LAK ΔSCF on r2SCAN geometries predicts that a Zn atom (neighbours O at 1.96, 2.01, 2.07, 2.15 and 2.16 Å; nearest metal Ga at 2.71 Å; 2.9 Å from the defect) at interstitial H (charge +1; as a hydroxyl; nearest metals In at 2.6 Å, Zn at 2.6 Å, In at 2.6 Å, Ga at 2.7 Å and Zn at 2.9 Å) in amorphous InGaZnO₄ quenched at 3 K/ps (remark: not checked against measurements; a learned potential made the glass; includes a lasting rearrangement of the glass; without the cell's charged background, about 0.2 eV higher per unit of positive charge) has a Zn 2p binding energy relative to the average for zinc in the defect-free film of -0.20 eV.